DFT results

(110) Zn₂MnTa₂O₈ surface (C2/c), terminated by Zn (out of ZnO) over O, O (out of ZnO) and Mn by r2SCAN+U => local magnetic moment of the topmost Mn atoms 4.02 μB
(101̄1) CaCo₂F₆ surface (P3̄1m), terminated by F over F and Co by r2SCAN+U => local magnetic moment of the topmost Co atoms 2.57 μB